First-principles data

r²SCAN+rVV10//rev-vdW-DF2 predicts that CH3C(CH3)NCH* → CH3C(CH3)NC* + H* on Ni/Si-terminated NiSi(111) (remark: not checked against measurements) has an energy of reaction with all species adsorbed separately of 0.04 eV.
HISS gives V_O near the a-ZrO2/a-SiO2 interface (2.7 Å into the amorphous ZrO2 from interface 1, at a site bonded to 3 Zr) (remark: one site in one model; the glass itself may hold the carrier; includes a wider rearrangement of the stack; not converged with the cell's size; a lower structure may be missing; the same calculation in HSE06 missed its lab check) a defect level (+2/+1) above EV of a-ZrO2 of 5.08 eV.
LAK on r²SCAN geometries predicts that an O atom (bonded to 2 Ga and 1 Zn; 3.54 Å from the defect) at interstitial H (charge +1; as a hydroxyl; nearest metals Ga at 2.4 Å, Zn at 2.4 Å, Zn at 2.4 Å, Zn at 2.7 Å and Zn at 2.9 Å) in a-GaZnO (Ga:Zn = 1:2) (remark: such values missed their lab check; a learned potential made the glass; includes a lasting rearrangement of the glass) has a NQCC C_Q for ¹⁷O of 4.36 MHz.
CCSD(T)//ωB97X-D3(BJ) gives the formation of the CHF2⁺/O⁻ ion pair in electron collisions with free CHF2O molecules (parent molecule: difluoromethoxy radical) (remark: not checked against measurements) a thermochemical threshold Eth(0 K) of 11.47 eV.